* AgAu<sub>3</sub>Cu<sub>2</sub>Sn<sub>2</sub> (space group Pm): BEEF-vdW density of states within about 0.4 eV of the Fermi level 0.330 states/eV per atom